DFT-r2SCAN predicts that orthorhombic VNb<sub>2</sub>B<sub>4</sub> in #71 has a mean Bader charge (Nb) of 1.06 e, a mean Bader charge (V) of 1.30 e and a mean Bader charge (B) of -0.85 e.
DFT-r2SCAN predicts that monoclinic AlFeLa in #12 has a mean Bader charge (La) of 1.15 e, a mean Bader charge (Fe) of -1.20 e and a mean Bader charge (Al) of 0.05 e.
r²SCAN+rVV10 predicts that triclinic C<sub>12</sub>H<sub>22</sub>N<sub>4</sub> in #2 has a mean Bader charge (C) of 0.27 e, a mean Bader charge (H) of 0.05 e and a mean Bader charge (N) of -1.10 e.
DFT-r2SCAN predicts that tetragonal Pt<sub>3</sub>LaAs in #129 has a mean Bader charge (La) of 1.73 e, a mean Bader charge (Pt) of -0.57 e and a mean Bader charge (As) of 0.00 e.
DFT-r2SCAN predicts that Ti2ZnSn in I4/mmm has a mean Bader charge (Ti) of 0.90 e, a mean Bader charge (Zn) of -0.69 e and a mean Bader charge (Sn) of -1.10 e.
r²SCAN+rVV10 gives orthorhombic Ba<sub>2</sub>SiSe<sub>4</sub> in #40 a mean Bader charge (Ba) of 1.47 e, a mean Bader charge (Si) of 2.21 e and a mean Bader charge (Se) of -1.29 e.
r²SCAN+rVV10 predicts that monoclinic C<sub>5</sub>H<sub>4</sub>CaN<sub>2</sub>O<sub>5</sub> in #14 has a mean Bader charge (Ca) of 1.68 e, a mean Bader charge (C) of 1.09 e, a mean Bader charge (O) of -1.29 e, a mean Bader charge (N) of -1.35 e and a mean Bader charge (H) of 0.50 e.
DFT-r2SCAN predicts that monoclinic La<sub>3</sub>Ge<sub>4</sub>Si<sub>2</sub> in #12 has a mean Bader charge (La) of 1.46 e, a mean Bader charge (Ge) of -0.79 e and a mean Bader charge (Si) of -0.60 e.
DFT-r2SCAN predicts that TiV3Mo3 in P-1 has a mean Bader charge (Ti) of 1.08 e, a mean Bader charge (V) of 0.36 e and a mean Bader charge (Mo) of -0.72 e.
DFT-r2SCAN gives orthorhombic Ga<sub>2</sub>InLa<sub>8</sub> in #71 a mean Bader charge (La) of 0.63 e, a mean Bader charge (In) of -1.69 e and a mean Bader charge (Ga) of -1.67 e.
r²SCAN+rVV10 gives C10H5F3N4S in P-1 a mean Bader charge (C) of 0.57 e, a mean Bader charge (H) of 0.25 e, a mean Bader charge (N) of -1.28 e, a mean Bader charge (S) of 0.19 e and a mean Bader charge (F) of -0.67 e.
DFT-r2SCAN predicts that K4P2O7 in P63/mmc has a mean Bader charge (K) of 0.88 e, a mean Bader charge (P) of 3.86 e and a mean Bader charge (O) of -1.61 e.
DFT-r2SCAN predicts that monoclinic BiLaBa<sub>2</sub>O<sub>6</sub> in #12 has a mean Bader charge (Ba) of 1.59 e, a mean Bader charge (La) of 2.11 e, a mean Bader charge (Bi) of 2.57 e and a mean Bader charge (O) of -1.31 e.
DFT-r2SCAN gives tetragonal In<sub>2</sub>Sc<sub>5</sub>Si in #140 a mean Bader charge (Sc) of 1.31 e, a mean Bader charge (In) of -2.29 e and a mean Bader charge (Si) of -1.97 e.
r²SCAN+rVV10 predicts that orthorhombic PuCuNaTe<sub>3</sub> in #63 has a mean Bader charge (Na) of 0.87 e, a mean Bader charge (Cu) of 0.15 e, a mean Bader charge (Pu) of 1.58 e and a mean Bader charge (Te) of -0.87 e.
DFT-r2SCAN predicts that orthorhombic FeTi<sub>8</sub>Si<sub>2</sub> in #71 has a mean Bader charge (Ti) of 0.83 e, a mean Bader charge (Fe) of -2.36 e and a mean Bader charge (Si) of -2.15 e.